formula	symmetry	method	DOS within ~0.4 eV of EF [states/eV per atom]
Au4W	I4/m, tetragonal	GGA-PBEsol	0.885